Simulation summary

Formula & Space group & Functional & Result \\
\hline
Hf6RuIn2 & P-62m & r²SCAN & bulk modulus B 117 GPa \\
AgS & Cmcm & r²SCAN & perceptual lightness L* 43; CIELAB a* (+ red, − green) 15; colour coordinate b* -8; CIELAB chroma C* 17 \\
LiEuLuS3 & C2/m & r²SCAN & D(EF) 0.23 per eV per atom \\
HfPd2Zn & P4/mmm & r²SCAN & formation energy per atom -0.63 eV atom⁻¹ \\